{"formula": "monoclinic VNbO4", "sg": "C2/c", "case": "(110)-oriented surface, thickness t = 8.8 Å", "xc": "DFT-HSE06", "theoretical energy gap [eV]": 2.08}
{"formula": "rhombohedral Ca4Ag2ZnGa", "sg": "R-3m", "case": "(11-20)-oriented surface, thickness t = 10.3 Å", "xc": "DFT-r2SCAN", "mean density of states in a window of roughly ±0.2 eV centred on E_F [states/eV per atom]": 0.672}